DFT results

Q: What does r2SCAN give for TiGe3N5 in P21/m (remark: the magnetic order is undecided)?
A: The maximum magnetic moment on an individual atom is 0.26 μB, the magnetisation μ0M is 0.01 T, the abs(P(EF)) is 5 % and the E(lowest non-FM order) − E(FM) is 0.0 meV per magnetic atom.

Task: estimate the r2SCAN result for Mn3TiN3 in P4/mmm, No. 123.
Answer: computed Eg 0.00 eV

Q: What does r2SCAN+rVV10 give for the CsRbCu4F12(10-1) surface in P21, No. 4?
A: The γ_surf is 0.53 J/m^2.

Task: estimate the r2SCAN result for ScZrMn2Si2 in P21/c, No. 14.
Answer: mean atomic volume 16.4 Å³ per atom

Task: estimate the r2SCAN+U result for Na9ZnMn2O3F9 in R3m, No. 160.
Answer: computed Eg 1.33 eV

Q: What does r2SCAN give for CaCl2F8 in I422, No. 97?
A: The net spin moment is 0.00 μ_B/atom.

Task: estimate the r2SCAN result for ScAl2N3 in Amm2, No. 38.
Answer: ρ 3.61 g/cm3, energy relative to the most stable decomposition products 45 meV atom⁻¹ and cohesive energy per atom 6.03 eV/atom

Q: What does a photovoltaic cell's simulation (drift-diffusion, with HSE06's gap and AMSET on r2SCAN's bands) give for MgHgZn2S4 in I-4 (light: 450, lifetime: 1, gap: HSE06, bands: semilocal)?
A: The PCE under a 450 nm laser is 62.4 %, the open-circuit voltage (VOC) at a laser wavelength of 450 nm is 2.14 V, the short-circuit current per unit incident power under 450 nm laser illumination is 336 mA/W and the PV cell fill factor under monochromatic laser light at 450 nm is 87 %.

Q: What does HSE06 give for Ti2TcO6 in Pnnm, No. 58?
A: The enthalpy of formation is -2.65 eV/atom.

Task: estimate the r2SCAN+rVV10 result for CsZr3F13 in P63mc, No. 186.
Answer: ρ 4.27 g/cm3, energy relative to the most stable decomposition products 37 meV atom⁻¹ and cohesive energy per atom 5.75 eV/atom

Task: estimate the r2SCAN+rVV10 result for NiAuNO5 in P1, No. 1 (remark: the magnetic order is undecided).
Answer: net spin moment 0.13 μ_B/atom

Q: What does r2SCAN give for LuRu2Sb in Fm-3m, No. 225?
A: The ρ is 12.26 g/cm3, the cohesive energy per atom is 5.40 eV/atom and the N(EF) is 0.051 per eV per atom.

Task: estimate the r2SCAN result for YMgScZrO6 in R3, No. 146.
Answer: mean atomic volume 12.2 Å³ per atom

Task: estimate the r2SCAN result for monoclinic Cr3Te4.
Answer: ρ 6.31 g/cm3, energy relative to the most stable decomposition products -14 meV atom⁻¹, cohesive energy per atom 3.25 eV/atom and N(EF) 0.32 per eV per atom

Task: estimate the r2SCAN result for SrMgIn2O5 in P21/m, No. 11.
Answer: enthalpy of formation -2.32 eV/atom

Q: What does r2SCAN give for MgRu5 in C2/m (no spin)?
A: The ρ is 10.25 g/cm3, the cohesive energy per atom is 5.50 eV/atom and the N(EF) is 0.752 per eV per atom.

Q: What does r2SCAN give for Y2Mg3P4 in P2/m, No. 10?
A: The net spin moment is 0.00 μ_B/atom.

Task: estimate the r2SCAN+rVV10 result for CBi in P21/c.
Answer: net spin moment 0.00 μ_B/atom

Task: estimate the r2SCAN+rVV10 result for the Hg3AsSe4I(11-23) surface in P63mc, No. 186.
Answer: γ_surf 0.40 J/m^2

Task: estimate the PBEsol+DMFT at 600 K with a fixed double counting result for Co3Zn3C in Fd-3m, No. 227 (double counting: fixed, bands: pbesol, kelvin: 600).
Answer: proportion of states on the magnetic ions at the poorer edge of the DMFT band gap, defined as 0 if the gap is absent or set by a broad band 0.00 %

Task: estimate the r2SCAN+U+rVV10 result for CoSbF6 in P-1, No. 2 (remark: the magnetic order is undecided).
Answer: maximum magnetic moment on an individual atom 2.62 μB, magnetisation μ0M 0.17 T and E(lowest non-FM order) − E(FM) -7 meV per magnetic atom

Task: estimate the PBEsol+DMFT at 600 K with J = 0.7 eV, paramagnetic result for MnV5N3 in Cm, No. 8 (j: 0.7, double counting: following, bands: pbesol, kelvin: 600).
Answer: paramagnetic DMFT band gap 0.0 eV, DMFT mass enhancement 1.88, Sommerfeld constant per formula unit calculated within DMFT 40.9 mJ/(mol K²), maximum single-axis long-lived local moment of the paramagnetic phase from DMFT 1.46 μB and largest DMFT instantaneous on-site magnetic moment (z component) 2.42 μB

Q: What does HSE06 give for Hg2IF in P-421m, No. 113?
A: The computed Eg is 2.69 eV.

Task: estimate the r2SCAN result for CuZnGaS3 in I212121, No. 24.
Answer: enthalpy of formation -0.80 eV/atom